Calculated properties

Within r2SCAN meta-GGA, Ba₂PtGe₃ (Fmmm) is found to have a reflection dip wavelength λ_dip of 570 nm and a reflectance R(λ_dip) of 35 %.